Calculated properties

Ga2SeS (space group C2/m) by rev-vdW-DF2 → mean electron effective mass 0.14 m_e